We ran r²SCAN on Au3Ag4In5 in Cm, #8 (-1.5% biaxial strain in the (010) plane) and found that its volume is 20.0 Å³/atom.
When HfZr3N4 in Cmmm (-0.8% biaxial strain in the (010) plane) is calculated with PET-OMat-S (machine-learned potential), the volume is 11.9 Å³/atom.
We ran PBEsol on TiGe in Fm-3m, #225 and found that its volume is 16.8 Å³/atom.
When AlInO3 in R3c, #161 is calculated with PET-OMAD-S (machine-learned potential), the volume is 10.2 Å³/atom.
We ran MACE-MPA-0 (machine-learned potential) on KPtS6I in P312, #149 (+1.5% biaxial strain in the (10-10) plane) and found that its volume is 30.5 Å³/atom.
When Ca3CSe in Pm-3m, #221 is calculated with PBEsol, the volume is 23.4 Å³/atom.
We ran PET-OMat-S (machine-learned potential) on AgCuTa2O6 in R32, #155 (+0.5% uniaxial strain along [0001]) and found that its volume is 11.8 Å³/atom.
When RuFe2Ni in P4/mmm, #123 (at 20 GPa) is calculated with MACE-MPA-0 (machine-learned potential), the volume is 11.3 Å³/atom.